DFT results

compound	space group	theory	result
half-Heusler TiPtGe	-	r2SCAN+rVV10	calculated density 10.05 g/cc; decomposition energy (negative if stable) -211 meV/atom; energy of cohesion 5.99 eV per atom
tetragonal Ba$_{4}$Nb$_{12}$O$_{19}$	I4/mmm, No. 139	r²SCAN	calculated density 6.83 g/cc; decomposition energy (negative if stable) 51 meV/atom; energy of cohesion 6.64 eV per atom; total DOS at the Fermi energy 0.25 per eV per atom
triclinic PbV$_{2}$O$_{7}$	P$\bar{1}$, No. 2	r2SCAN+U	calculated density 4.05 g/cc
GaCl2F	Ama2	r2SCAN+rVV10	calculated density 2.32 g/cc; decomposition energy (negative if stable) 99 meV/atom; energy of cohesion 3.43 eV per atom
monoclinic EuAg$_{16}$Hg$_{7}$Ge$_{8}$Te$_{16}$Se$_{16}$	P2, No. 3	r2SCAN+rVV10	calculated density 6.50 g/cc; decomposition energy (negative if stable) 48 meV/atom; energy of cohesion 2.92 eV per atom
HfPo2	Immm	r2SCAN+D4	calculated density 11.25 g/cc; decomposition energy (negative if stable) 181 meV/atom; total DOS at the Fermi energy 0.31 per eV per atom
monoclinic Mn$_{4}$ScN$_{5}$	C2/m, No. 12	r²SCAN	calculated density 5.77 g/cc; decomposition energy (negative if stable) 32 meV/atom; energy of cohesion 4.96 eV per atom; total DOS at the Fermi energy 0.31 per eV per atom
rhombohedral ordered Mg$_{0.2}$Cd$_{0.8}$O	R$\bar{3}$m, No. 166	r2SCAN+rVV10	calculated density 7.56 g/cc; decomposition energy (negative if stable) 39 meV/atom; energy of cohesion 3.75 eV per atom